DFT results

An In atom (bonded to 6 O at 2.05 to 2.56 Å) in melt-quenched amorphous InGaZnO4 (quench rate 3 K/ps) (defect-free, quenched sample 3) was studied in HSE06 on r²SCAN geometries (remark: such values missed their lab check, which had only other elements; a learned potential made the glass), where its ¹¹⁵In nuclear quadrupole coupling constant (C_Q) equals -404 MHz.